Simulation summary

We ran LAK on r²SCAN geometries on an In atom (bonded to 4 O at 2.04 to 2.14 Å) in a-In2O3 (defect-free, quenched sample 3) (remark: such values missed their lab check, which had only other elements; a learned potential made the glass) and found that its quadrupole coupling C_Q of ¹¹⁵In is -206 MHz.

When low-density amorphous InGaZnO4 (5.53 g/cm³) with an O vacancy (168-atom sample no. 5) is calculated with HSE06 (relaxed in HSE06) + transition-state theory with r²SCAN prefactors (remark: a learned potential made the glass; not checked against measurements; corrected for the glass's own relaxation), the log10 of the defect's diffusivity in cm²/s (charge +2, at 100 °C) is -21.0, the log10 of the defect's diffusivity in cm²/s (charge +2, at 200 °C) is -16.9, the log10 of the defect's diffusivity in cm²/s (charge +2, at 300 °C) is -14.3 and the log10 of the defect's diffusivity in cm²/s (charge +2, at 400 °C) is -12.4.

We ran HSE06-D3//r²SCAN+rVV10 on InMe3 adsorbed on amorphous SiO2 with 4.1 OH per nm² (coverage 0.69 per nm², intact) (remark: the same calculation in r2SCAN+rVV10 missed its lab check; one small patch, and a learned potential made the glass; the surface is metastable, as it has a lower form) and found that its adsorption energy (negative if bound) is -0.80 eV.

When CH3NH2 adsorbed on the Si-terminated TiSi(210) surface (b < c < a) is calculated with rev-vdW-DF2 (remark: this method missed its lab check on binding energies), the harmonic free energy of adsorption at 10 Pa (200 °C) is -0.13 eV, the harmonic free energy of adsorption at 10 Pa (300 °C) is 0.11 eV and the harmonic free energy of adsorption at 10 Pa (400 °C) is 0.35 eV.

We ran r²SCAN on r²SCAN+rVV10 geometries on w-Al0.500Sc0.500N with a 180° domain wall on (10-10) (the zigzag inversion boundary IDB*, one random arrangement of 216 sites) (remark: not checked against measurements) and found that its wall energy is 133 mJ/m² and its mean barrier for the wall to move one step, held flat is 139 mJ/m².

When the band of the Ge-H stretch of GeH bonded to Ge and two Si (one mode per cell) at the reacting site after the step NH3(g) → NH2* + H* (at the two atoms of one dimer (bare Ge and bare Ge)) on (001) face of silicon (2×1 structure, rest of the surface covered with H) (2.4 nm² cell) is calculated with r²SCAN+rVV10 (remark: not checked against measurements; this method's intensities are noisy on Si and Ge, and weak ones by twofold or more; the product may have lower forms), the infrared intensity (per cell, field normal to the surface) is 20 km/mol.

We ran rev-vdW-DF2 on solid Au(C9H18N2)(hmds) (C9H18N2 has SMILES CC(C)N1[C-]=[N+](C(C)C)CC1) (molecular crystal, space group C2/c, 2 formula units per primitive cell) and found that its density is 1.622 g/cm³ and its lattice constant along the unique axis is 12.426 Å.

When the beta-Ga2O3 (100) twin GB is calculated with DFT (r2SCAN), the radius of the largest interstitial hole, to the nearest nucleus is 1.92 Å.

We ran DFT (r2SCAN) on an O atom (bonded to 3 In and 1 Zn; 2.78 Å from the defect) at interstitial H (charge -1; as H on metal; nearest metals In at 1.9 Å, In at 2.0 Å, In at 2.7 Å, Zn at 2.9 Å and In at 3.2 Å) in a-InGaZnO (In:Ga:Zn = 3:1:1) (remark: such values missed their lab check; a learned potential made the glass; usually not the lowest form at this charge; includes a lasting rearrangement of the glass) and found that its quadrupole coupling C_Q of ¹⁷O is -0.95 MHz and its field-gradient asymmetry η is 0.37.

When the first-formed intermediate in the aqueous reaction of HF2⁻ with the ZrO2 model cluster Zr(OH)3-OZr(OH)3 that breaks the zirconium–oxygen bond (3 further explicit waters, etchant at 1 mol/L, a path on which the metal first binds the new group; at this point: with the bond whole and a new group other than water on the metal) is calculated with ωB97M-V/SMD//B3LYP-D4, the Zr-O Wiberg bond order (bond to the leaving group) is 0.79, the intrinsic atomic orbital charge on the central Zr is 1.72 e, the intrinsic atomic orbital charge on the leaving O is -0.85 e and the Zr-F Wiberg bond order (new bond) is 0.59.

When the gas-phase dissociation Cu(PMe3) → Cu + PMe3 is calculated with CCSD(T)//ωB97X-D3(BJ) (remark: not checked against measurements), the bond dissociation energy at 0 K is 0.95 eV.

We ran r²SCAN-D4//ωB97X-D3(BJ) on the gas-phase dissociative ionization e⁻ + GaF3(NCMe) → GaF2(NCMe) + F⁺ + 2 e⁻ (NCMe: acetonitrile) (remark: not checked against measurements) and found that its thermochemical threshold energy at 0 K is 23.07 eV.